Simulation summary

cubic SnRh₃ (Pm3̄m, #221) was studied in SevenNet-0 (machine-learned potential) (remark: without LO-TO splitting), where its highest-frequency Γ mode without LO–TO splitting equals 168 cm⁻¹. Within PET-OMAD-S (machine-learned potential), monoclinic ordered Al₀.₂₅Ga₀.₇₅P₀.₇₅As₀.₂₅ (Pm, #6) (remark: without LO-TO splitting) is found to have a highest-frequency Γ mode without LO–TO splitting of 425 cm⁻¹. Within MACE-MPA-0 (machine-learned potential), monoclinic ordered LiMgIn₀.₅Ga₀.₅O₃ (C2, #5) (remark: without LO-TO splitting) is found to have a highest-frequency Γ mode without LO–TO splitting of 584 cm⁻¹. trigonal PbSr₂S₃ (P3̄m1, #164) was studied in GGA-PBEsol (remark: without LO-TO splitting), where its highest-frequency Γ mode without LO–TO splitting equals 256 cm⁻¹. Within PET-OMAD-S (machine-learned potential), tetragonal B₂NP (I4̄2d, #122) (remark: without LO-TO splitting) is found to have a highest-frequency Γ mode without LO–TO splitting of 925 cm⁻¹. Within r2SCAN meta-GGA, tetragonal Mo₄Ta (I4/m, #87) (remark: without LO-TO splitting) is found to have a highest-frequency Γ mode without LO–TO splitting of 265 cm⁻¹. tetragonal InZn₂AgSe₄ (I4̄2m, #121) (on the lattice of AgZn2InS4) was studied in PBEsol+D3(BJ) (remark: without LO-TO splitting), where its highest-frequency Γ mode without LO–TO splitting equals 297 cm⁻¹. trigonal Sn₃Zr₂S₁₀ (P3̄m1, #164) was studied in DFT-LDA (remark: without LO-TO splitting), where its highest-frequency Γ mode without LO–TO splitting equals 362 cm⁻¹. Within PET-OMAD-S (machine-learned potential), TaW2Nb (Pm) (remark: without LO-TO splitting) is found to have a highest-frequency Γ mode without LO–TO splitting of 217 cm⁻¹. orthorhombic TaMo₂TiSi₄ (Pmm2, #25) (+3% uniaxial strain along [010]) was studied in PET-OMAD-S (machine-learned potential) (remark: without LO-TO splitting), where its highest-frequency Γ mode without LO–TO splitting equals 409 cm⁻¹. rhombohedral AuSbSe₂ (R3̄m, #166) was studied in GGA-PBEsol (remark: without LO-TO splitting), where its highest-frequency Γ mode without LO–TO splitting equals 257 cm⁻¹. Within SevenNet-0 (machine-learned potential), monoclinic Rb₄HClBr₂ (P2/m, #10) (remark: without LO-TO splitting) is found to have a highest-frequency Γ mode without LO–TO splitting of 568 cm⁻¹.